Simulation summary

Q: What does PET-MAD-S 1.6 (machine-learned potential) give for a (11-20) slab of GaAl2As2P [P3m1, No. 156] (7.9 Å thick)?
A: The specific surface energy is 0.82 J m⁻².

Task: estimate the PBEsol result for the (11-20) surface of Sc2V [P-6m2] (7.0 Å film).
Answer: specific surface energy 1.62 J m⁻²